Simulation summary

PtCu2 (C2/m, #12) | PBEsol | formation energy -0.1 eV per atom
cubic perovskite cesium manganese fluoride, on the lattice of CsCdF3 | r2SCAN | net magnetic moment 1.0 μB per atom
ZrSnSe4, sheet, +2% biaxial strain in its plane | MS2 | theoretical band gap 0.0 eV
BaAs2 (P6/mmm, #191) | PBE+D3 (remark: doubtful) | mean Fermi velocity 4.127 10⁵ m/s